Relaxed structures from a DFT study of Rh2Si (Pnma); Co2Si-type structure, axes b < a < c, in shear on (101) along [010]

They can include metastable forms, forms that only their symmetry keeps from distorting, and reference structures, such as a clean host or a free molecule. Many lattices were held, and may come from another functional.

The crystal (Rh2Si), relaxed in r2SCAN with its shear strain held at 1.4% and its other strains free:
{"group": "P-1", "cell": {"a": 3.922, "b": 5.466, "c": 7.359, "alpha": 89.98, "beta": 89.41, "gamma": 89.44}, "sites": [["Rh", "2i", 0.25, 0.0267, 0.6956], ["Rh", "2i", 0.25, 0.6584, 0.4302], ["Rh", "2i", 0.2502, 0.1583, 0.0699], ["Rh", "2i", 0.2505, 0.5267, 0.8044], ["Si", "2i", 0.2487, 0.7238, 0.1066], ["Si", "2i", 0.2509, 0.2239, 0.3934]]}

The crystal (Rh2Si), relaxed in r2SCAN with its shear strain held at 3.5% and its other strains free:
{"group": "P-1", "cell": {"a": 3.924, "b": 5.472, "c": 7.357, "alpha": 89.84, "beta": 88.52, "gamma": 88.6}, "sites": [["Rh", "2i", 0.2501, 0.0269, 0.6955], ["Rh", "2i", 0.2501, 0.6586, 0.4305], ["Rh", "2i", 0.2505, 0.1581, 0.0701], ["Rh", "2i", 0.2515, 0.5264, 0.8049], ["Si", "2i", 0.2466, 0.7239, 0.1066], ["Si", "2i", 0.2524, 0.2246, 0.3933]]}

The crystal (Rh2Si), relaxed in r2SCAN with its shear strain held at 7% and its other strains free:
{"group": "P-1", "cell": {"a": 3.933, "b": 5.501, "c": 7.344, "alpha": 89.38, "beta": 87.03, "gamma": 87.22}, "sites": [["Rh", "2i", 0.2503, 0.659, 0.4315], ["Rh", "2i", 0.2505, 0.0275, 0.6948], ["Rh", "2i", 0.2511, 0.157, 0.0707], ["Rh", "2i", 0.2533, 0.5259, 0.8067], ["Si", "2i", 0.2432, 0.7246, 0.1066], ["Si", "2i", 0.2555, 0.2278, 0.3927]]}

The crystal (Rh2Si), relaxed in r2SCAN with its shear strain held at 10.5% and its other strains free:
{"group": "P-1", "cell": {"a": 3.947, "b": 5.569, "c": 7.302, "alpha": 88.56, "beta": 85.4, "gamma": 85.96}, "sites": [["Rh", "2i", 0.2504, 0.6596, 0.434], ["Rh", "2i", 0.2511, 0.1544, 0.072], ["Rh", "2i", 0.2528, 0.0293, 0.6931], ["Rh", "2i", 0.256, 0.5255, 0.8115], ["Si", "2i", 0.2385, 0.7271, 0.1075], ["Si", "2i", 0.2619, 0.235, 0.3913]]}

The crystal (Rh2Si), relaxed in r2SCAN with its shear strain held at 14% and its other strains free:
{"group": "P-1", "cell": {"a": 3.966, "b": 5.697, "c": 7.216, "alpha": 87.74, "beta": 83.55, "gamma": 84.9}, "sites": [["Rh", "2i", 0.247, 0.6602, 0.4397], ["Rh", "2i", 0.2493, 0.1503, 0.0741], ["Rh", "2i", 0.2621, 0.0367, 0.6906], ["Rh", "2i", 0.2627, 0.5256, 0.8211], ["Si", "2i", 0.2331, 0.733, 0.1106], ["Si", "2i", 0.2765, 0.2478, 0.3888]]}

The crystal (Rh2Si), relaxed in r2SCAN with its shear strain held at 12.25% and its other strains free:
{"group": "P-1", "cell": {"a": 3.955, "b": 5.627, "c": 7.264, "alpha": 88.14, "beta": 84.5, "gamma": 85.41}, "sites": [["Rh", "2i", 0.2493, 0.66, 0.4365], ["Rh", "2i", 0.2501, 0.1523, 0.0729], ["Rh", "2i", 0.2565, 0.0323, 0.692], ["Rh", "2i", 0.259, 0.5257, 0.8158], ["Si", "2i", 0.2363, 0.7297, 0.1089], ["Si", "2i", 0.2682, 0.2409, 0.3902]]}

The crystal (Rh2Si), relaxed in PBEsol with its shear strain held at 1.4% and its other strains free:
{"group": "P-1", "cell": {"a": 3.924, "b": 5.358, "c": 7.4, "alpha": 89.97, "beta": 89.43, "gamma": 89.42}, "sites": [["Rh", "2i", 0.2497, 0.0265, 0.7008], ["Rh", "2i", 0.2502, 0.6619, 0.4303], ["Rh", "2i", 0.2504, 0.5264, 0.7992], ["Rh", "2i", 0.2505, 0.1619, 0.0698], ["Si", "2i", 0.2488, 0.7167, 0.1048], ["Si", "2i", 0.2505, 0.2168, 0.3952]]}

The crystal (Rh2Si), relaxed in PBEsol with its shear strain held at 3.5% and its other strains free:
{"group": "P-1", "cell": {"a": 3.927, "b": 5.362, "c": 7.399, "alpha": 89.85, "beta": 88.59, "gamma": 88.55}, "sites": [["Rh", "2i", 0.249, 0.0265, 0.7008], ["Rh", "2i", 0.2507, 0.6621, 0.4306], ["Rh", "2i", 0.2512, 0.5261, 0.7995], ["Rh", "2i", 0.2513, 0.1619, 0.0699], ["Si", "2i", 0.2468, 0.7168, 0.1047], ["Si", "2i", 0.2514, 0.2173, 0.3951]]}

The crystal (Rh2Si), relaxed in PBEsol with its shear strain held at 7% and its other strains free:
{"group": "P-1", "cell": {"a": 3.937, "b": 5.379, "c": 7.393, "alpha": 89.38, "beta": 87.15, "gamma": 87.12}, "sites": [["Rh", "2i", 0.2481, 0.0269, 0.7006], ["Rh", "2i", 0.2516, 0.6628, 0.4316], ["Rh", "2i", 0.2525, 0.5253, 0.8006], ["Rh", "2i", 0.2529, 0.1616, 0.0706], ["Si", "2i", 0.2431, 0.7171, 0.1046], ["Si", "2i", 0.2535, 0.2195, 0.3947]]}

The crystal (Rh2Si), relaxed in PBEsol with its shear strain held at 10.5% and its other strains free:
{"group": "P-1", "cell": {"a": 3.956, "b": 5.414, "c": 7.373, "alpha": 88.57, "beta": 85.67, "gamma": 85.73}, "sites": [["Rh", "2i", 0.248, 0.0277, 0.7003], ["Rh", "2i", 0.2527, 0.6642, 0.4333], ["Rh", "2i", 0.254, 0.5241, 0.8029], ["Rh", "2i", 0.2549, 0.1609, 0.0719], ["Si", "2i", 0.2391, 0.7183, 0.1044], ["Si", "2i", 0.257, 0.2242, 0.3941]]}

The crystal (Rh2Si), relaxed in PBEsol with its shear strain held at 12.25% and its other strains free:
{"group": "P-1", "cell": {"a": 3.974, "b": 5.429, "c": 7.356, "alpha": 88.01, "beta": 84.88, "gamma": 85.07}, "sites": [["Rh", "2i", 0.248, 0.0285, 0.7008], ["Rh", "2i", 0.2532, 0.6657, 0.4347], ["Rh", "2i", 0.2551, 0.5233, 0.8045], ["Rh", "2i", 0.2568, 0.1609, 0.0735], ["Si", "2i", 0.2363, 0.7188, 0.104], ["Si", "2i", 0.2603, 0.2273, 0.3945]]}

The crystal (Rh2Si), relaxed in PBEsol with its shear strain held at 17.5% and its other strains free:
{"group": "P-1", "cell": {"a": 4.06, "b": 5.459, "c": 7.298, "alpha": 85.98, "beta": 82.32, "gamma": 83.2}, "sites": [["Rh", "2i", 0.2493, 0.0325, 0.7048], ["Rh", "2i", 0.253, 0.6725, 0.439], ["Rh", "2i", 0.2595, 0.5215, 0.8097], ["Rh", "2i", 0.2641, 0.1608, 0.0809], ["Si", "2i", 0.2277, 0.7197, 0.1018], ["Si", "2i", 0.2744, 0.2384, 0.3978]]}

The crystal (Rh2Si), relaxed in PBEsol with its shear strain held at 14% and its other strains free:
{"group": "P-1", "cell": {"a": 3.996, "b": 5.444, "c": 7.337, "alpha": 87.37, "beta": 84.07, "gamma": 84.43}, "sites": [["Rh", "2i", 0.2481, 0.0294, 0.7016], ["Rh", "2i", 0.2538, 0.6676, 0.4362], ["Rh", "2i", 0.2563, 0.5223, 0.8062], ["Rh", "2i", 0.2592, 0.161, 0.0755], ["Si", "2i", 0.2334, 0.7193, 0.1033], ["Si", "2i", 0.2644, 0.2308, 0.3952]]}

The crystal (Rh2Si), relaxed in PBEsol with its shear strain held at 15.75% and its other strains free:
{"group": "P-1", "cell": {"a": 4.024, "b": 5.456, "c": 7.316, "alpha": 86.69, "beta": 83.22, "gamma": 83.8}, "sites": [["Rh", "2i", 0.2486, 0.0306, 0.7028], ["Rh", "2i", 0.2538, 0.6698, 0.4376], ["Rh", "2i", 0.2575, 0.5217, 0.8079], ["Rh", "2i", 0.2618, 0.1609, 0.0779], ["Si", "2i", 0.2304, 0.7196, 0.1024], ["Si", "2i", 0.269, 0.2346, 0.3963]]}

The crystal (Rh2Si), relaxed in RPBE with its shear strain held at 1.4% and its other strains free:
{"group": "P-1", "cell": {"a": 3.975, "b": 5.533, "c": 7.447, "alpha": 89.97, "beta": 89.41, "gamma": 89.44}, "sites": [["Rh", "2i", 0.25, 0.6583, 0.4297], ["Rh", "2i", 0.2502, 0.0258, 0.6954], ["Rh", "2i", 0.2503, 0.1582, 0.0703], ["Rh", "2i", 0.2504, 0.5258, 0.8046], ["Si", "2i", 0.2487, 0.7236, 0.1062], ["Si", "2i", 0.2508, 0.2237, 0.3938]]}

The crystal (Rh2Si), relaxed in RPBE with its shear strain held at 3.5% and its other strains free:
{"group": "P-1", "cell": {"a": 3.978, "b": 5.538, "c": 7.447, "alpha": 89.84, "beta": 88.53, "gamma": 88.59}, "sites": [["Rh", "2i", 0.2499, 0.6584, 0.43], ["Rh", "2i", 0.2503, 0.0259, 0.6954], ["Rh", "2i", 0.2507, 0.1581, 0.0705], ["Rh", "2i", 0.2512, 0.5255, 0.805], ["Si", "2i", 0.2466, 0.7237, 0.1062], ["Si", "2i", 0.2522, 0.2243, 0.3937]]}

The crystal (Rh2Si), relaxed in RPBE with its shear strain held at 7% and its other strains free:
{"group": "P-1", "cell": {"a": 3.987, "b": 5.564, "c": 7.435, "alpha": 89.36, "beta": 87.04, "gamma": 87.21}, "sites": [["Rh", "2i", 0.2502, 0.659, 0.4311], ["Rh", "2i", 0.2507, 0.0265, 0.6948], ["Rh", "2i", 0.2515, 0.1571, 0.0713], ["Rh", "2i", 0.2528, 0.5249, 0.8068], ["Si", "2i", 0.2428, 0.7243, 0.1061], ["Si", "2i", 0.2553, 0.2274, 0.3931]]}

The crystal (Rh2Si), relaxed in RPBE with its shear strain held at 10.5% and its other strains free:
{"group": "P-1", "cell": {"a": 4.002, "b": 5.628, "c": 7.396, "alpha": 88.58, "beta": 85.47, "gamma": 85.91}, "sites": [["Rh", "2i", 0.25, 0.6598, 0.4331], ["Rh", "2i", 0.2518, 0.1547, 0.0725], ["Rh", "2i", 0.2531, 0.0281, 0.6935], ["Rh", "2i", 0.2545, 0.5244, 0.8108], ["Si", "2i", 0.2391, 0.7266, 0.1066], ["Si", "2i", 0.2612, 0.2342, 0.3921]]}

The crystal (Rh2Si), relaxed in RPBE with its shear strain held at 12.25% and its other strains free:
{"group": "P-1", "cell": {"a": 4.012, "b": 5.673, "c": 7.365, "alpha": 88.11, "beta": 84.6, "gamma": 85.33}, "sites": [["Rh", "2i", 0.2495, 0.6604, 0.4351], ["Rh", "2i", 0.2518, 0.1532, 0.0735], ["Rh", "2i", 0.2555, 0.0302, 0.6927], ["Rh", "2i", 0.2566, 0.5243, 0.8142], ["Si", "2i", 0.2363, 0.7283, 0.1074], ["Si", "2i", 0.2664, 0.2391, 0.3913]]}

The crystal (Rh2Si), relaxed in RPBE with its shear strain held at 17.5% and its other strains free:
{"group": "P-1", "cell": {"a": 3.969, "b": 6.163, "c": 7.113, "alpha": 90.45, "beta": 97.87, "gamma": 96.23}, "sites": [["Rh", "2i", 0.2227, 0.3455, 0.5464], ["Rh", "2i", 0.2304, 0.8565, 0.9196], ["Rh", "2i", 0.2758, 0.4862, 0.159], ["Rh", "2i", 0.302, 0.9304, 0.315], ["Si", "2i", 0.2395, 0.2446, 0.878], ["Si", "2i", 0.3266, 0.7324, 0.6206]]}

The crystal (Rh2Si), relaxed in RPBE with its shear strain held at 15.75% and its other strains free:
{"group": "P-1", "cell": {"a": 4.037, "b": 5.782, "c": 7.294, "alpha": 87.2, "beta": 82.75, "gamma": 84.27}, "sites": [["Rh", "2i", 0.2467, 0.6615, 0.4408], ["Rh", "2i", 0.251, 0.1501, 0.0762], ["Rh", "2i", 0.2629, 0.5241, 0.823], ["Rh", "2i", 0.263, 0.0371, 0.6912], ["Si", "2i", 0.2305, 0.7331, 0.11], ["Si", "2i", 0.2804, 0.2507, 0.3893]]}

The crystal (Rh2Si), relaxed in RPBE with its shear strain held at 14% and its other strains free:
{"group": "P-1", "cell": {"a": 4.023, "b": 5.727, "c": 7.328, "alpha": 87.59, "beta": 83.69, "gamma": 84.79}, "sites": [["Rh", "2i", 0.2484, 0.6611, 0.4377], ["Rh", "2i", 0.2514, 0.1515, 0.0747], ["Rh", "2i", 0.2589, 0.0331, 0.6919], ["Rh", "2i", 0.2593, 0.5243, 0.8184], ["Si", "2i", 0.2335, 0.7306, 0.1085], ["Si", "2i", 0.273, 0.2452, 0.3903]]}
